Computed values

rhombohedral RhIr3Sr2 [R-3m] by PET-MAD-S 1.6 (machine-learned potential) => K_0 141 GPa
cubic GaPtCoMn [F-43m] by PET-OMat-S (machine-learned potential) => K_0 165 GPa
cubic GaAuZr [F-43m] by MACE-MPA-0 (machine-learned potential) => K_0 110 GPa
ZrGeO4 [P4/nbm] by HSE06 => K_0 243 GPa; vs experimental value: ZrGeO4 (I41/a): bulk modulus 238 GPa
rhombohedral ZnCaSbH [R-3m] by PBEsol => K_0 48 GPa
orthorhombic Na4Ag2SbBi [Amm2] by SevenNet-l3i5 (machine-learned potential) => K_0 24 GPa
tetragonal Ni2PtRh [I-4m2] by MACE-MPA-0 (machine-learned potential) => K_0 228 GPa
rhombohedral Cu2NiBa [R-3m] by PBEsol => K_0 65 GPa
monoclinic Mo8NbTa2 [C2/m] by PET-OMat-S (machine-learned potential) => K_0 233 GPa
monoclinic LiNa3Fr2P2 [Pm] by PET-MAD-S 1.6 (machine-learned potential) => K_0 18 GPa
monoclinic Al2Ga5N5AsP [Cm] by PET-MAD-S 1.6 (machine-learned potential) => K_0 144 GPa
LiMnCl3 [R-3] by PBEsol => K_0 35 GPa
V3W5 [P4/mmm] by MACE-MPA-0 (machine-learned potential) => K_0 308 GPa
tetragonal Ir5Ru4 [I4/mmm] by PBEsol => K_0 371 GPa
Mn2Pt6Ni [Fmmm] by PBEsol (remark: not the ground state) => K_0 240 GPa
tetragonal SnPd5Se2 [I4/mmm] by rVV10 => K_0 60 GPa
hexagonal Hf2CBi [P6_3/mmc] by SevenNet-0 (machine-learned potential) => K_0 119 GPa
tetragonal Co8Ir [I4/mmm] by PBEsol => K_0 239 GPa
tetragonal MnYSiN [P4/nmm] by MACE-MPA-0 (machine-learned potential) => K_0 137 GPa
rhombohedral Mn3Si [R-3m] by PBEsol => K_0 237 GPa
ZrNi5Pt3 [Imm2] by EAM (force field) => K_0 185 GPa
Co3SiGe3 [Cm] by SevenNet-0 (machine-learned potential) => K_0 132 GPa
tetragonal Al3Rh2Ti [P4/mmm] by PET-OMAD-S (machine-learned potential) => K_0 151 GPa
monoclinic Bi2La4AsN2 [C2/m] by PBEsol => K_0 37 GPa